DFT results

compound; space group; system; theory; mean κ_lat at T = 600 K obtained by solving the phonon Boltzmann equation with r2SCAN force constants [W/mK]; worst-direction phonon thermal conductivity kph at 600 K (Boltzmann transport, r2SCAN) [W/mK]; highest-to-lowest directional ratio of lattice thermal conductivity κl at 600 K obtained by solving the BTE with r2SCAN force constants; mean relative spectral width of the phonon modes at 600 K from Boltzmann transport theory at the r²SCAN level [%]; wave-like tunneling fraction of the lattice thermal conductivity at 600 K from the Boltzmann transport equation with r2SCAN [%]; isotropically averaged lattice contribution to the thermal conductivity at 600 K for a crystallite size of 50 nm (Boltzmann equation, r2SCAN functional) [W/mK]
ruthenium tetraphosphide; P4_12_12; temperature: 600, grain: 50; Boltzmann equation in r2SCAN; 7.45; 7.25; 1.04; 1.06; 4.34; 4.24